First-principles data

S incorporated interstitially just under the mixed Al–Sc termination of Al3Sc(111) (1.1 S atoms/nm², most stable site 2.15 to 4.3 Å deep) was studied in rev-vdW-DF2 (remark: metastable, as a structure with a displaced host atom lies over 1 eV lower), where its wavenumber ν̃ of the lowest of three localised sulfur vibrations in a static lattice equals 225 1/cm, its wavenumber ν̃ of the second highest of three localised sulfur vibrations in a static lattice equals 242 1/cm and its highest of the three S normal-mode frequencies in a rigid host equals 327 1/cm.